First-principles data

formula, case, method, average nearest-neighbor distance ⟨d_NN⟩ [Å], vertical height h between the lowest and highest atoms [Å], d_min(Bi–first shell) [Å], longest Bi–X distance (X = first-shell neighbor) [Å]
BiSbGa2Te6, "sheet, +6% biaxial strain in its plane", PBE, 2.753, 8.446, 3.028, 3.377